First-principles data

HSE06 (relaxed in HSE06) gives Cl on O's site in amorphous Ga2O3 (Fermi level at the conduction band minimum, against ½Cl2 and ½O2) (remark: a learned potential made the glass; not checked against measurements) a standard deviation over sites of the formation energy (charge +1) of 0.51 eV and a standard deviation over sites of the formation energy (charge -1) of 0.62 eV.
r2SCAN predicts that F on O's site in amorphous In-Ga-Zn oxide (In:Ga:Zn = 5:1:6) (Fermi level at the conduction band minimum, against ½F2 and ½O2) (remark: a learned potential made the glass; not checked against measurements; some sites trap no further electrons; some of its traps are shallow in r2SCAN, and may ionise in a larger cell) has a standard deviation over sites of the formation energy (charge -1) of 0.61 eV.